Calculated properties

Crystal & Case & Functional & Remark & Excess specific resistance relative to the clean boundary [fΩ m²] & Specific resistance [fΩ m²] & Mean electron reflection probability [%] & Landauer conductance per unit cross-sectional area [×10¹⁵ S/m²] \\
\hline
Si-doped Σ7 (321)[-111] symmetric tilt grain boundary of bcc W & substitutional (W replaced), solute loading 5.32 atoms per nm² & r²SCAN + Landauer transport & this method missed its lab check on pure metals' clean boundaries; the solute changed the boundary's structure; may not be converged & 0.45 & 1.63 & 57.5 & 0.3532 \\